DFT results

| formula | space group | case | method | remark | result |
|---|---|---|---|---|---|
| α-cristobalite SiO2(101) terminated by 4.9 non-geminal single silanol groups per nm² | - | reaction O-SiMe2(NMe2)* + O → O-SiMe2(NMeCH2)* + OH (hydrogen abstraction by a radical; following O-H* + SiMe2(NMe2)2 → O-SiMe2(NMe2)* + HNMe2; the grafted Si is bonded to one O of the surface), 1.63 nm² cell | r2SCAN+rVV10 | - | ZPE contribution to the overall reaction energy, with reactants and products both at infinite separation -0.13 eV |
| the gas-phase dissociative electron attachment e⁻ + Mo(MeCp)(NO) → Mo(MeCp) + NO⁻ | - | - | r2SCAN-D4//ωB97X-D3(BJ) | not checked against measurements; a ground state's spin is unsure | thermodynamic threshold energy at 0 K 3.54 eV |
| indium gallium oxide (amorphous, 1 In per 2 Ga) | - | O atom (bonded to 2 In and 2 Ga; 3.05 Å from the defect) at interstitial H (charge +1; as a hydroxyl; nearest metals Ga at 2.5 Å, Ga at 2.5 Å, Ga at 2.7 Å, Ga at 3.3 Å and Ga at 3.5 Å) | r²SCAN | such values missed their lab check; a learned potential made the glass | ¹⁷O quadrupole coupling constant (C_Q) -2.88 MHz; EFG asymmetry parameter η 0.78 |
| Co | P6_3/mmc | under a constant hydrostatic tension of 2 GPa, in tension along [2-1-10], other stresses relaxed, stress and strain counted from the hydrostatic state | r²SCAN | not checked against measurements; the functionals may not fail in the same way | ideal tensile strength (first maximum of the true stress) 2.93 GPa; nominal tensile strain at the stress maximum 2.8 % |